| Formula | Symmetry | Functional | Result |
|---|---|---|---|
| Au3Ho | No. 59 | r²SCAN | dNN(Au–Au) 2.93 Å; Ho–Au nearest-neighbor distance 2.97 Å |
| Mo4Nb5Pd | No. 123 | r²SCAN | Nb–Mo nearest-neighbor distance 2.73 Å; Nb–Pd nearest-neighbor distance 2.83 Å |
| OZr4 | No. 221 | r²SCAN | Zr–O nearest-neighbor distance 2.27 Å; dNN(Zr–Zr) 3.22 Å |
| Mg2AgGaAl | P21/m | r²SCAN | Ag–Al nearest-neighbor distance 2.56 Å; Ga–Al nearest-neighbor distance 2.64 Å; Mg–Ag nearest-neighbor distance 2.82 Å |
| GaGeKTe3 | No. 63 | r²SCAN+rVV10 | Ga–Te nearest-neighbor distance 2.58 Å; Ge–Te nearest-neighbor distance 2.96 Å; K–Te nearest-neighbor distance 3.59 Å |
| As2Cs3LuS8 | No. 2 | r²SCAN+rVV10 | As–S nearest-neighbor distance 2.12 Å; Lu–S nearest-neighbor distance 2.71 Å; Cs–S nearest-neighbor distance 3.34 Å |
| GaMg7 | No. 187 | r²SCAN | dNN(Mg–Mg) 3.08 Å; Mg–Ga nearest-neighbor distance 3.10 Å |
| GeSb2Ti4 | No. 140 | r²SCAN | dNN(Ge–Ge) 2.49 Å; Ti–Ge nearest-neighbor distance 2.64 Å; Ti–Sb nearest-neighbor distance 2.80 Å |